First-principles data

OFR2 predicts that Mg3IrO6 in R-3 (-2% biaxial strain in the (0001) plane) has an optical reflectance for 589 nm light of 30.94 %, a refractive index at 589 nm of 1.527, an extinction coefficient k at 589 nm of 1.568, a refractive index at 193 nm of 1.995 and an extinction coefficient k at 193 nm of 1.353.

r2SCAN predicts that Cu2AgO4 in Imma (-1.5% (010) biaxial strain) has an optical reflectance for 589 nm light of 36.58 %, a refractive index at 589 nm of 2.846, an extinction coefficient k at 589 nm of 1.777, a refractive index at 193 nm of 1.689 and an extinction coefficient k at 193 nm of 1.037.

r2SCAN gives Ti2NbZr3Ge4 in Amm2 (-0.8% (100) biaxial strain) an optical reflectance for 589 nm light of 49.13 %, a refractive index at 589 nm of 3.453, an extinction coefficient k at 589 nm of 2.706, a refractive index at 193 nm of 2.212 and an extinction coefficient k at 193 nm of 2.569.

PBEsol predicts that Ge5SnSe4Te2 in Pmm2 has an optical reflectance for 589 nm light of 58.26 %, a refractive index at 589 nm of 3.433, an extinction coefficient k at 589 nm of 3.639, a refractive index at 193 nm of 0.766 and an extinction coefficient k at 193 nm of 2.201.

r2SCAN predicts that FeCaSrGeO6 in F-43m has an optical reflectance for 589 nm light of 29.22 %, a refractive index at 589 nm of 2.561, an extinction coefficient k at 589 nm of 1.339, a refractive index at 193 nm of 1.898 and an extinction coefficient k at 193 nm of 0.553.

PBEsol gives PdTe5 in C2/m (remark: doubtful: it relaxed to a cell whose proportions differ from the given one's by over 8%) an optical reflectance for 589 nm light of 80.31 %, a refractive index at 589 nm of 1.806, an extinction coefficient k at 589 nm of 5.368, a refractive index at 193 nm of 1.716 and an extinction coefficient k at 193 nm of 1.621.

rev-vdW-DF2 predicts that PbSnSeTe in P4/nmm has an optical reflectance for 589 nm light of 63.42 %, an extinction coefficient k at 589 nm of 4.341, a refractive index at 193 nm of 1.268 and an extinction coefficient k at 193 nm of 1.674.

GAM gives Zn2AgPt3 in P4/mmm an optical reflectance for 589 nm light of 59.35 %, a refractive index at 589 nm of 2.448, an extinction coefficient k at 589 nm of 3.493, a refractive index at 193 nm of 1.421 and an extinction coefficient k at 193 nm of 1.583.

r2SCAN gives WAs in Pnma an optical reflectance for 589 nm light of 51.68 %, a refractive index at 589 nm of 3.546, a refractive index at 193 nm of 2.422 and an extinction coefficient k at 193 nm of 2.705.

r2SCAN gives Pb2MgSnS4 in Pmm2 (on the lattice of Pb2CdSnS4) an optical reflectance for 589 nm light of 40.12 %, a refractive index at 589 nm of 4.106, an extinction coefficient k at 589 nm of 1.165, a refractive index at 193 nm of 1.312 and an extinction coefficient k at 193 nm of 1.642.

PBEsol predicts that ε-ditungsten carbide (+2% biaxial strain parallel to (11-20), zero out-of-plane strain) has an optical reflectance for 589 nm light of 48.82 %, a refractive index at 589 nm of 3.381, an extinction coefficient k at 589 nm of 2.689, a refractive index at 193 nm of 2.264 and an extinction coefficient k at 193 nm of 2.248.

PBEsol predicts that Ga8As7Sb in R3 (keeping the In8As7Sb lattice) has an optical reflectance for 589 nm light of 49.66 %, a refractive index at 589 nm of 3.566, an extinction coefficient k at 589 nm of 2.736, a refractive index at 193 nm of 0.951 and an extinction coefficient k at 193 nm of 2.237.